Computed values

monoclinic In₂Zr₂Se₃S₃ (Pm), (001) biaxial strain, ε = +2%; DFT (r2SCAN) (remark: doubtful); energy relative to the unstrained cell: 4.561 meV/atom
triclinic YTiAu₆ (P1), 67% unlike-species pairs, P1 ordering; PET-OMat-S (machine-learned potential); volume: 18.7 Å³ per atom
rhombohedral Hf₂V₃Rh (R3̄m); PET-OMAD-S (machine-learned potential); lowest optical phonon at the zone centre (negative if imaginary): 117.1 cm⁻¹
hexagonal NpP (P6₃/mmc); DFT (PBEsol); lowest optical phonon at the zone centre (negative if imaginary): 84.38 cm⁻¹
rhombohedral HfTa₃O₆ (R3̄); OFR2 (remark: doubtful: it includes the strain energy of another functional's geometry); energy of formation: -2.76 eV per atom
trigonal SrNb₂Se₆ (P3̄1m); M06-SX; calculated smallest direct gap: 1.569 eV; median energy of the optical transitions: 2.968 eV
cubic CaCu₄In (F4̄3m); hybrid DFT (HSE06); density of states within about 0.2 eV of the Fermi level: 0.328 states/eV per atom
trigonal BaMgAg₂Ta₂O₈ (P3̄); DFT (PBEsol) (remark: without LO-TO splitting); top optical phonon: 851 cm⁻¹
monoclinic Ge₁₃SiC₂ (Cm), uniaxial strain ∥ [001]: -3%; HISS; energy relative to the unstrained cell: 9.331 meV/atom; uniaxial stress, positive in tension: -5.317 GPa
hexagonal V₂MoZrN₄ (P6̄m2); DFT (PBEsol); lowest optical phonon at the zone centre (negative if imaginary): 133.3 cm⁻¹
orthorhombic CsUZrTe₅ (Pmma), +2.25% shear, axes [001] and [010]; DFT (r2SCAN); density of states within about 0.4 eV of the Fermi level: 0.526 states/eV per atom; spin polarisation near the Fermi level: 49.65 %; largest spin moment on one atom: 2.281 μB; energy relative to the unstrained cell: 0.372 meV/atom; shear stress: 0.152 GPa
CoFeAs (F-43m); WC; energy of formation: -0.01 eV per atom